{"formula": "B4PBiSb2", "sg": "R3m", "xc": "DFT (PBEsol)", "V/N [Å3/atom]": 16.8}
{"formula": "Zr2N", "sg": "I4_1/amd", "case": "+1.5% (001) biaxial strain", "xc": "HSE06 hybrid DFT", "min. optical phonon freq. at Γ (imag. as negative) [cm⁻¹]": 164.6}
{"formula": "Sb2Se2Te", "sg": "R3m", "case": "-2% uniaxial strain along [0001]", "xc": "PET-OMat-S+D3(BJ) (machine-learned potential)", "min. optical phonon freq. at Γ (imag. as negative) [cm⁻¹]": 52.32}
{"formula": "BaMn2Pb2", "sg": "Fmmm", "xc": "MACE-MPA-0 (machine-learned potential)", "V/N [Å3/atom]": 28.8}
{"formula": "Ru3HgSiGe", "sg": "I4/mmm", "xc": "PET-OMat-S (machine-learned potential)", "compression modulus [GPa]": 181}
{"formula": "CdZnIn4O8", "sg": "R3m", "case": "+0.8% (0001) biaxial strain", "xc": "DFT (PBEsol)", "strain energy per atom [meV atom⁻¹]": 1.277, "mean in-plane normal stress in the tension-positive convention [GPa]": 1.924}
{"formula": "GeSn2", "sg": "P3m1", "case": "+4.5% uniaxial strain along [0001]", "xc": "SevenNet-0 (machine-learned potential)", "min. optical phonon freq. at Γ (imag. as negative) [cm⁻¹]": 18.77}
{"formula": "Cs2ZrF6", "sg": "P-3m1", "xc": "DFT (PBEsol)", "low-frequency dielectric constant": 9.2}